DFT results

- Rb2CeO3 (space group C2/m): r²SCAN hole self-trapping energy 0.63 eV, position of the hole polaron level relative to the valence band edge 1.83 eV
- AgAlO2 (space group Pna21): r²SCAN calculated density 5.44 g cm⁻³, signed distance to the hull of all other phases (positive above) 83 meV atom⁻¹, E_coh 5.13 eV per atom
- Sn8PdZn15O32 (space group Cmm2, No. 35): r2SCANh (remark: the magnetic order is undecided) largest atomic magnetic moment 1.22 Bohr magnetons, spontaneous magnetization 0.04 T
- Nb8LiO10 (space group Pmm2, No. 25): r²SCAN magnetic moment 0.00 μB/atom
- SnOs4Ti2Ge (space group P4/mmm, No. 123): r²SCAN incompressibility 265 GPa
- Ta9O25As (space group I-4, No. 82): r²SCAN mean atomic volume 13.5 Å3/atom
- SnCdNa2Se4 (space group I-4, No. 82): r2SCAN+rVV10 mean atomic volume 29.5 Å3/atom
- ZrHf2Sc2N5 (space group I4/mmm, No. 139), (110) slab: r²SCAN γ_surf 1.58 J/m²
- YLa2O4Br (space group P4/mmm, No. 123): r²SCAN calculated density 5.62 g cm⁻³, signed distance to the hull of all other phases (positive above) 96 meV atom⁻¹, E_coh 6.59 eV per atom
- SnInS2Cl (space group Pnma, No. 62): r2SCAN+rVV10 shear modulus μ 12 GPa, Young modulus 30 GPa
- LaAsN2 (space group P21/c), Ge on As's site: derived from HSE06, and from the study of a defect (r2SCAN, against HSE06's band edges, with one trapped carrier's self-interaction removed) depth of the dopant acceptor level from the nearest band edge 0.71 eV
- Lu3Ir4Si4 (space group Immm): DFT-LDA magnetic moment 0.00 μB/atom
- NbTaC2 (space group P-6m2, No. 187): r²SCAN formation enthalpy -0.55 eV per atom
- Al2PtLi2 (space group I4/mmm, No. 139): r²SCAN calculated density 5.69 g cm⁻³, signed distance to the hull of all other phases (positive above) 243 meV atom⁻¹, E_coh 3.70 eV per atom, DOS at EF 0.32 per eV per atom
- Pb12IrBa4 (space group Im-3m, No. 229): GGA-PBEsol mean atomic volume 30.6 Å3/atom
- SnPtBa (space group P213, No. 198): r²SCAN magnetic moment 0.00 μB/atom